Calculated properties

| Compound | Symmetry | System | Functional | Remark | Result | experiment |
|---|---|---|---|---|---|---|
| In4GaTe5 (010) | Immm | 12.3 Å thick film | HSE06 | doubtful | electronic DOS in a window of about ±0.2 eV centered on the Fermi energy 0.269 states/eV per atom | - |
| SnGeSb4Te8 | Pm | 2D slab, layer count 1 | r²SCAN+D3(BJ) | - | theoretical E_gap 0.36 eV | - |
| CdMn2Br6 | - | sulfur-for-bromine substitution in a sheet, 1 in every 24 substituted | r2SCAN | - | net magnetic moment of the simulation cell (spin only) 39 μB; max. atomic spin moment ms 4.614 μB | - |
| HgIn2PbBr4 | C2/m | - | LDA | doubtful: it relaxed to a cell whose proportions differ from the given one's by over 8% | isotropic shear modulus μ (Hill approximation) 9.94 GPa; VRH-averaged elastic modulus E 26.88 GPa; maximum zone-centre vibrational frequency of the computational cell 138.2 cm^-1; VRH Poisson's ratio 0.352; longitudinal sound velocity vl (polycrystalline) 2.510 km/s; speed of sound (shear waves, polycrystal) 1.200 km/s | - |
| vanadium aluminum carbide MAX phase | P63/mmc | palladium-for-aluminum substitution, 1 in every 8 substituted | MACE-MPA-0 (machine-learned potential) | - | energy of substitution 0.17 eV | - |
| Ta2MoZn | P4/mmm | neutral zinc vacancy defect, 32-atom supercell, referenced to the pure elements | PET-MAD-S 1.6 (machine-learned potential) | - | defect formation enthalpy ΔHf 2.23 eV | - |
| BaI4 (010) | P-1 | 15.7 Å thick film | HSE12 | - | conduction band minimum below the vacuum level 4.09 eV | - |
| PrOI (praseodymium oxyiodide) | Cmme | - | LDA+U | - | max. atomic spin moment ms 1.889 μB | - |
| CaZn | R-3m | - | r2SCAN | - | unit cell dimension a 4.364 Å; unit-cell edge length c 21.06 Å; crystal density 3.025 g/cc; mean NN distance 2.823 Å; closest atom–atom distance 2.520 Å | CaZn (CrB type, Cmcm): density 3.23 g/cm³ (X-ray density, X-ray diffraction) |
| Ru5Si3 | P63/mcm | neutral silicon vacancy defect, 32-atom host supercell | r2SCAN | - | electronic DOS in a window of about ±0.4 eV centered on the Fermi energy 0.679 states/eV per atom | - |
| BaPtAl6 | P4/mmm | - | mTASK | - | electronic DOS in a window of about ±0.4 eV centered on the Fermi energy 0.248 states/eV per atom | - |
| Ba2H3Br | P-3m1 | O substituting for H (12-fold site), 8.33% O | HSE06 | - | theoretical gap between the highest occupied and lowest unoccupied levels 0.000 eV | - |
| Cu3Si2 | R-3m | - | r2SCAN | - | unit cell dimension a 2.682 Å; unit-cell edge length c 29.40 Å; crystal density 6.713 g/cc; mean NN distance 2.469 Å; closest atom–atom distance 2.458 Å | - |
| Ca2MnN3 (001) | P-1 | 5.8 Å thick film | PBEsol | - | valence band maximum below the vacuum level 2.90 eV | - |
| Sc3Te4 | Cmmm | neutral antisite tellurium on the scandium sublattice (site 2 of 2), supercell of 28 atoms, under scandium-rich conditions | HSE06 | doubtful: it includes the strain energy of another functional's geometry | defect formation enthalpy ΔHf 5.40 eV | - |
| InGaZnO4 (IGZO) | R3m | hydrogen-for-gallium substitution, 1 in every 4 substituted | r2SCAN | - | theoretical maximum gap around the Fermi energy 1.789 eV; theoretical gap between the highest occupied and lowest unoccupied levels 0.000 eV | undoped InGaZnO4 (R-3m): band gap 3.5 eV (single crystal) |
| AuNbS3 | P21/m | 2D slab, layer count 1 | PBEsol+DMFT | - | long-time d-shell moment in the paramagnet (maximum over sites) 0.055 μB; largest instantaneous d-shell magnetic moment 1.628 μB | - |
| Nb3SBr7 | P3m1 | 2D slab, 3-layer slab | rVV10 | - | energy of cleavage 0.41 J/m² | - |
| Zr5P2Se4 | C2/m | neutral selenium vacancy defect (6-fold site), 33-atom supercell, referenced to the pure elements | vdW-DF3-opt1 | doubtful: it includes the strain energy of another functional's geometry | defect formation enthalpy ΔHf 4.46 eV | - |
| ScAgP2Se6 | P-31c | 2D slab, 2-layer slab | r²SCAN+D3(BJ) | - | conduction band minimum below the vacuum level 4.04 eV | - |
| Al2PSb | Fdd2 | - | HSE06 | - | directional harmonic mean hole mass ⟨1/mh*⟩⁻¹ 0.331 m₀ | - |
| Ca2MnI6 | P-31m | 2D slab, layer count 1 | LDA | - | max. atomic spin moment ms 4.293 μB | - |
| Ta4NbMo5 (110) | P4/mmm | 6.8 Å thick film | HSEsol | - | WF 4.85 eV | - |
| La2YSb2 | P4/mbm | - | PBEsol | - | C33 100.8 GPa; C44 47.34 GPa; VRH Poisson's ratio 0.263; longitudinal sound velocity vl (polycrystalline) 4.044 km/s; speed of sound (shear waves, polycrystal) 2.294 km/s; θD from elastic constants 243.6 K | - |
| TaMnRuGa | F-43m | - | PBEsol | - | electronic DOS in a window of about ±0.2 eV centered on the Fermi energy 0.842 states/eV per atom; mean carrier speed at the Fermi energy 2.093 10⁵ m/s; spin polarization P close to the Fermi level -81.12 %; isotropic shear modulus μ (Hill approximation) 106.8 GPa; VRH-averaged elastic modulus E 279.4 GPa; C11 348.5 GPa | - |
| MoRu2Ni | - | (100)-oriented film, ~8 Å thick ({11-20} of the parent hexagonal lattice), outermost Ni replaced by Co | PBEsol | - | mean NN distance 2.513 Å; thickness d from the bottommost to the topmost atom 6.582 Å; minimum distance d_min from a substitution site to any atom in the rest of the slab 2.418 Å | - |
| Zr4Sn2CN | P-3m1 | - | r2SCAN | - | unit cell dimension a 3.341 Å; unit-cell edge length c 14.63 Å; crystal density 7.379 g/cc; mean NN distance 2.492 Å; closest atom–atom distance 2.293 Å | - |
| Y4SeS7 | P1 | - | HSE06 | - | theoretical E_gap 2.76 eV | - |
| hP12-tungsten diboride | - | tellurium-for-boron substitution (site 2 of 3), 1 in every 32 substituted | PET-OMat-S (machine-learned potential) | - | energy of substitution 10.07 eV | - |
| Mg3N2 (magnesium nitride) | Ia-3 | chromium-for-magnesium substitution, 1 in every 24 substituted | r2SCAN | - | energy of substitution 1.73 eV | - |
| NiCu2Al | P4/mmm | - | HSE03 | - | bulk modulus B 148 GPa | - |
| Sc2Zr3Ni2 (001) | C2/m | 15.0 Å thick film | PET-OMat-S (machine-learned potential) | - | surface formation energy 1.54 J/m² | - |